First-principles data

Calculations on 12H-Na$_2$Ba$_6$Mn$_2$Ru$_2$O$_{17}$ with r2SCAN+U yield a 5p orbital population per Ba atom (occupied states) of 5.9, a Ba 5p-band center vs. VBM (occupied states) of -11.54 eV, a 3d orbital population per Mn atom (occupied states) of 4.8, a Mn 3d-band center vs. VBM (occupied states) of -4.77 eV, a 4d orbital population per Ru atom (occupied states) of 5.6 and a Ru 4d-band center vs. VBM (occupied states) of -4.13 eV. With r²SCAN, we obtain for Ti$_5$C$_3$As$_2$ (R$\bar{3}$m, no. 166) a partial DOS of Ti 3d states at E$_F$ per eV and Ti atom of 0.79, a partial DOS of C 2p states at E$_F$ per eV and C atom of 0.15, a partial DOS of As 4s states at E$_F$ per eV and As atom of 0.017 and a partial DOS of As 4p states at E$_F$ per eV and As atom of 0.68. With r²SCAN, we obtain for RbNa2GeF8 (P2/m) an electric field gradient V$_{zz}$ at Rb of 6.09 ×10²¹ V/m², a rubidium electric field gradient (EFG) asymmetry parameter of 0.52, a magnitude of C$_Q$(Rb) of 19.6 MHz, a highest Rb NQR frequency of 10.3 MHz, an electric field gradient V$_{zz}$ at Na of 0.85 ×10²¹ V/m² and a sodium electric field gradient (EFG) asymmetry parameter of 0.61. Calculations on Ag$_2$Cd$_3$P$_{10}$ (R3m, no. 160) with HSE06 yield a theoretical lowest direct bandgap of 1.69 eV and a bandgap calculated with spin–orbit coupling (SOC) of 1.51 eV.